Computed values

Nb3AsSe3 in P6_3/m by r²SCAN → net magnetization 0.00 μB/atom
InCd2AgS4 in I-42m by HSE06 → net magnetization 0.00 μB/atom
Ag6RbTe2 in P4/mmm by r2SCAN+rVV10 → net magnetization 0.00 μB/atom
Sr3(BO3)2 in R-3c by r2SCAN+rVV10 → net magnetization 0.00 μB/atom
Nb7Ga8PO32 in Cm by r2SCANh → net magnetization 0.00 μB/atom
monoclinic gallium(II) telluride in C2/m by vdW-DF3-opt2 → net magnetization 0.00 μB/atom
Au15Ag40Pd in P1 by r²SCAN → net magnetization 0.00 μB/atom
SnSiSe4 in I-4 by r²SCAN → net magnetization 0.00 μB/atom
Ni5HfO10B2 in Pnma by r2SCAN+U → net magnetization 0.00 μB/atom
Zr2ON2 in C2/m by r2SCAN+rVV10 → net magnetization 0.00 μB/atom
Sr16Mn7GeMo8O48 in P-1 by r2SCAN+U → net magnetization 0.06 μB/atom
SnGeO4 in P-42_1m by HSE06 → net magnetization 0.00 μB/atom